compound; space group; case; method; result
SnPbGe₃Si₃; No. 6; -; PBEsol; "lattice constant a 7.169 Å; lattice constant b 4.135 Å; lattice constant c 7.171 Å; density 5.222 g/cm³; mean distance to the nearest neighbour 2.484 Å; β of the conventional cell 110.0 °"
NaScO₂; No. 166; at 12 GPa; PBEsol; "lattice constant a 3.298 Å; lattice constant c 18.05 Å; density 2.928 g/cm³; mean distance to the nearest neighbour 1.921 Å; mean distance from the Na site to its 6 nearest neighbours 2.249 Å"